Task: estimate the r2SCAN result for tetragonal Ba2Mn2SbAsF2 (P4/nmm, no. 129).
Answer: density 5.52 g cm⁻³, decomposition energy (negative if stable) 7 meV per atom and cohesive energy of the solid 4.36 eV per atom

Q: What does r2SCAN give for orthorhombic PtSbS (Pmn21, no. 31)?
A: The density is 9.14 g cm⁻³, the decomposition energy (negative if stable) is 63 meV per atom, the cohesive energy of the solid is 4.15 eV per atom and the density of states at the Fermi level is 0.55 per eV per atom.

Q: What does HSE06 give for monoclinic Cs2CO3 (P21/c, no. 14)?
A: The calculated direct band gap is 5.10 eV.

Task: estimate the r2SCAN+rVV10 result for hexagonal Li2HgB2 (P63/mmc, no. 194).
Answer: magnetic moment per atom 0.00 μ_B/atom

Q: What does r2SCAN give for orthorhombic ordered Cs0.5Rb0.5F (Pmmn, no. 59)?
A: The lowest optic-mode frequency ω_opt,min is 45 1/cm, the wavenumber of the lowest infrared-active vibration is 150 1/cm and the negative-permittivity bandwidth in the 30–330 cm⁻¹ range is 105 1/cm.

Task: estimate the HSE06 result for cubic RhAsSe (P213, no. 198).
Answer: calculated energy band gap 1.53 eV

Task: estimate the HSE06 result for Rb2TlPb3F9 (P31m).
Answer: calculated energy band gap 5.30 eV

Q: What does perturbation theory (r2SCAN) give for monoclinic ZnAl2As4 (P21, no. 4) (temperature: 300, bands: hse06, carriers: holes, doping: 19)?
A: The ion-clamped dielectric constant passed to AMSET is 9.7.

Task: estimate the r2SCAN result for tetragonal CuThNTe (P4/nmm, no. 129).
Answer: magnetic moment per atom 0.00 μ_B/atom

Task: estimate the r2SCAN, of the electrons alone, at long wavelengths result for orthorhombic TlCuZrSe3 (Cmcm, no. 63).
Answer: index of refraction (n) 3.389 and n_max − n_min 0.606

Q: What does r2SCAN give for trigonal Li5CuIn3 (P3m1, no. 156)?
A: The density is 4.70 g cm⁻³, the decomposition energy (negative if stable) is 28 meV per atom, the cohesive energy of the solid is 2.41 eV per atom and the density of states at the Fermi level is 0.29 per eV per atom.

Task: estimate the r2SCAN+rVV10 result for trigonal Y2SiBr2 (P-3m1, no. 164).
Answer: calculated energy band gap 0.15 eV

Task: estimate the r2SCAN result for monoclinic Cs2AgGeCl5 (Cm, no. 8).
Answer: highest hole effective mass in any crystal direction 15.71 m₀, vertical energy spacing from the valence band edge to the next band below 0.57 eV, minimum energy separation to the next conduction band for states near the CBM 0.77 eV, minimum splitting between the top two valence bands near the VBM 0.51 eV, splitting between the spin-up and spin-down conduction band minima 0.00 eV and abs(E_v↑ − E_v↓) 0.00 eV

Task: estimate the a learned potential, harmonic, on a structure that the potential relaxed and DFT didn't result for Rh3H8 (Pm-3m).
Answer: lowest zone-center optical phonon frequency (MLIP, imaginary shown as negative) 153 1/cm, MLIP highest zone-center phonon frequency without the non-analytical correction 1354 1/cm, MLIP-predicted frequency of the softest cell-doubling mode (negative for an unstable mode) 96 1/cm, largest imaginary phonon frequency from a machine-learning potential (given as negative, 0 if none) 0 1/cm, upper limit of the phonon spectrum predicted by an ML potential 1354 1/cm and average phonon frequency from a machine-learning interatomic potential 771 1/cm

Q: What does r2SCAN, from the optical spectrum give for tetragonal PdAu2Cd (P4/mmm, no. 123) (wavelength: 633, thickness: 10)?
A: The Drude plasma energy ħω_p is 6.19 eV.

Task: estimate the PBEsol result for orthorhombic ScGaAl3 (Cmmm, no. 65).
Answer: formation enthalpy -0.38 eV per atom